Simulation summary

According to r2SCAN+rVV10, the etch step (*Si)3Si• + CH3Cl(g) → (*Si)3SiCl + CH3(g) (the dangling bond taking Cl from CH3Cl) on Si(111) surface with each topmost Si atom bonded to one H atom (1.15 nm² surface cell) has a length of the new Si-Cl bond in the product of 2.09 Å.